First-principles data

Within DFT (r2SCAN), Al2Ir2La (space group P4/nmm) is found to have an average Bader volume of La of 20.5 Å3, an average Bader volume of Ir of 30.3 Å3 and an average Bader volume of Al of 6.7 Å3.